Q: What does ωB97M-V//ωB97X-D3(BJ) give for gaseous TiCl3(dmae) (name: trichloro(2-dimethylaminoethoxo)titanium)?
A: The Ti(3d) character of the attached electron's orbital at the anion's equilibrium geometry is 78 %, the Cl(3p) character of the attached electron's orbital at the anion's equilibrium geometry is 14 %, the proportion of the additional electron's orbital in the relaxed negative ion not described by the free atoms' occupied shells is 7 % and the r_rms (added-electron orbital, anion at its optimized geometry) is 1.3 Å.

Q: What does ωB97M-V//ωB97X-D3(BJ) give for gaseous TiCl3(hmds) (name: (bis(trimethylsilyl)amido)trichlorotitanium)?
A: The Ti(3d) character of the attached electron's orbital at the anion's equilibrium geometry is 78 %, the Cl(3p) character of the attached electron's orbital at the anion's equilibrium geometry is 12 %, the proportion of the additional electron's orbital in the relaxed negative ion not described by the free atoms' occupied shells is 7 % and the r_rms (added-electron orbital, anion at its optimized geometry) is 1.3 Å.